First-principles data

According to r2SCAN+rVV10, monoclinic Sn8Sb4Te3 (space group C2/m) has an orbital-resolved DOS at EF for Sn 5s (eV⁻¹ per Sn atom) of 0.14, an orbital-resolved DOS at EF for Sn 5p (eV⁻¹ per Sn atom) of 0.32, an orbital-resolved DOS at EF for Sb 5s (eV⁻¹ per Sb atom) of 0.047, an orbital-resolved DOS at EF for Sb 5p (eV⁻¹ per Sb atom) of 0.48, an orbital-resolved DOS at EF for Te 5s (eV⁻¹ per Te atom) of 0.022 and an orbital-resolved DOS at EF for Te 5p (eV⁻¹ per Te atom) of 0.26.

At the DFT (r2SCAN) level, tetragonal NbVCu2Si4 (space group P4mm) shows an orbital-resolved DOS at EF for Nb 4d (eV⁻¹ per Nb atom) of 0.42, an orbital-resolved DOS at EF for V 3d (eV⁻¹ per V atom) of 0.59, an orbital-resolved DOS at EF for Cu 3d (eV⁻¹ per Cu atom) of 0.025 and an orbital-resolved DOS at EF for Si 3p (eV⁻¹ per Si atom) of 0.036.